Computed values

In₆NP₂As₃ [P3m1]; r2SCAN; volume per atom: 25.3 Å³ per atom
Rh₇V [Fm3̄m]; GFN1-xTB (tight binding); lowest q = 0 optical phonon frequency ν_opt (minus sign if imaginary): 77.72 cm-1
Sn₄HgS₅ [R3̄m], keeping the PbSn₄S₅ lattice; r2SCAN; average DOS within approximately ±0.2 eV of the Fermi level: 0.061 states/eV per atom
ordered Cs₂MgSn₀.₅Si₀.₅ [Amm2]; LC-ωPBE+SOC; volume per atom: 44.1 Å³ per atom